{"formula": "amorphous Ga-Zn-O with Ga:Zn = 2:1", "case": "O atom (neighbours Ga at 1.80 Å (which has 4 O), Ga at 1.94 Å (5 O), Ga at 1.97 Å (3 O); 2.9 Å from the defect) at an O vacancy holding one H (charge 0; as H on metal; the missing O was bonded to 2 Ga and 2 Zn; nearest metals Ga at 1.9 Å, Zn at 2.1 Å, Ga at 2.1 Å, Zn at 3.2 Å and Ga at 3.2 Å)", "xc": "r2SCAN meta-GGA", "remark": "not checked against measurements; a learned potential made the glass; this form is never the stable one in HSE06", "¹⁷O isotropic hfcc [MHz]": -33.3, "smallest-magnitude ¹⁷O A-tensor principal component [MHz]": -23.4, "¹⁷O HFC tensor principal value of intermediate magnitude [MHz]": -23.5, "¹⁷O HFC tensor principal value of greatest magnitude [MHz]": -53.1}